Formula	Space group	System	Method	Result
InIrHf(10-10)	P-62m	22.1 Å film	hybrid DFT (HSE06)	calculated energy gap 0.00 eV
Sc2ZrTi3Mn2P4	Cm	-	DFT (PBEsol)	ΔHf -1.03 eV/atom
Co3Ti(0001)	P6_3/mmc	6.2 Å film	PBEsol+SOC	density of states within about 0.2 eV of the Fermi energy 1.158 states/eV per atom; largest local spin magnetic moment μ_spin 1.235 μ_B; maximum magnitude of the site-projected orbital moment 0.063 μ_B
ZnCd2S2Te	P3m1	-	DFT (PBEsol)	bulk modulus B0 54 GPa